When AlGe2SbTe5 [P3m1, trigonal] ((0001)-plane biaxial strain: +1%) is calculated with DFT (r2SCAN) (remark: doubtful: the gap is so narrow that the bands may be crossed or inverted), the computed lowest direct band-gap energy E_dir is 0.382 eV.